{"formula": "LiCuFeSnS4", "sg": "I-4", "xc": "DFT-r2SCAN", "modulus of elasticity in shear [GPa]": 24, "elastic modulus [GPa]": 64}
{"formula": "Mg2AlF7", "sg": "C2/m", "xc": "DFT-r2SCAN", "modulus of elasticity in shear [GPa]": 28, "elastic modulus [GPa]": 73}